{"formula": "amorphous Ta70C30", "xc": "r2SCAN", "remark": "a learned potential made the glass; this method failed its lab check", "total thermal conductivity κ at 300 K [W/(m K)]": 4.32, "thermal conductivity due to electrons at 300 K [W/(m K)]": 3.81, "phonon contribution to the thermal conductivity at 300 K [W/(m K)]": 0.51}
{"formula": "a-Si0.493B0.288N0.219:H (27 at.% H, mass density 2.011 g cm⁻³)", "xc": "r²SCAN+rVV10", "remark": "a learned potential made the glass", "harmonic lattice specific heat CV at 100 K [kJ/(kg K)]": 0.289, "harmonic lattice specific heat CV at 150 K [kJ/(kg K)]": 0.473, "harmonic lattice specific heat CV at 200 K [kJ/(kg K)]": 0.639, "harmonic lattice specific heat CV at 250 K [kJ/(kg K)]": 0.781, "harmonic lattice specific heat CV at 300 K [kJ/(kg K)]": 0.901, "harmonic lattice specific heat CV at 400 K [kJ/(kg K)]": 1.08}
{"formula": "W–B amorphous alloy (64 at.% W and 36 at.% B)", "xc": "r2SCAN", "remark": "a learned potential made the glass; not converged", "Seebeck coefficient S at 300 K [μV K⁻¹]": -4.2}
{"formula": "amorphous hafnium-silicon-oxygen (16.7 at.% Hf, 16.7 at.% Si and 66.7 at.% O)", "case": "Al_i defect, site-averaged", "xc": "HSE06", "remark": "this method failed its lab check; a learned potential made the glass", "(+3/+2) defect level above the top of the valence band [eV]": 3.94, "(+3/+2) defect level below the bottom of the conduction band [eV]": 2.00, "(+2/+1) defect level above the top of the valence band [eV]": 3.47, "(+2/+1) defect level below the bottom of the conduction band [eV]": 2.47, "(+3/+1) defect level above the top of the valence band [eV]": 3.71, "(+3/+1) defect level below the bottom of the conduction band [eV]": 2.23}